Simulation summary

| crystal | space group | case | method | remark | electron affinity [eV] |
|---|---|---|---|---|---|
| AgAlSe2 | P42/m | (101) surface, 17.2 Å film | vdW-DF3-opt2 | - | 3.7 |
| In4S5Br | - | two-dimensional (2D) nanosheet, closely spaced dopants | DFT-PBEsol | doubtful | 4.5 |
| calcium thiosilicate (001) | Fddd, no. 70 | 11.2 Å thin film | r²SCAN+D3(BJ)-ATM | - | 3.2 |
| TiS | I41md | (110) surface, 11.3 Å film | hybrid DFT (HSE06) | - | 2.8 |
| Ga6P5As (10-10) | P31m, no. 157 | 17.4 Å thin film | HISS | - | 3.6 |
| MgAg2GeTe4 | I-42m | (100) surface, 6.3 Å film | WC | - | 4.0 |
| In3GaNAs3 (010) | Cm, no. 8 | 4.0 Å thin film | DFT-PBEsol | - | 3.7 |
| YScInN3 (010) | Pmmn, no. 59 | 9.4 Å thin film | DFT (LDA) | - | 3.1 |
| HfSn2S4Se2 | C2/m, no. 12 | two-dimensional (2D) nanosheet, 1L | BEEF-vdW | - | 5.8 |
| CsMgTlTe2 (010) | C2/m, no. 12 | 7.0 Å thin film | hybrid DFT (HSE06) | - | 2.1 |
| ordered In0.5Ga0.5S0.75Se0.25 | Cm, no. 8 | two-dimensional (2D) nanosheet, 2-layer stack | r²SCAN+D3(BJ) | doubtful | 4.3 |
| ordered Cd0.75Zn0.25S0.75Se0.25 (010) | Cm, no. 8 | 8.1 Å thin film | DFT-PBEsol | - | 4.1 |
| BiRhO3 (001) | Pnma, no. 62 | 8.0 Å thin film | hybrid DFT (HSE06) | - | 3.3 |
| cesium nonachlorodibismuthate (10-11) | P321, no. 150 | 10.8 Å thin film | PBEsol+D3 | - | 3.2 |
| cesium hydrogen sulfide (101) | I4/m, no. 87 | 6.0 Å thin film | AM05 | - | 0.4 |
| ordered Cd0.25Zn0.75Te (11-20) | R3m, no. 160 | 4.4 Å thin film | hybrid DFT (HSE06) | - | 2.9 |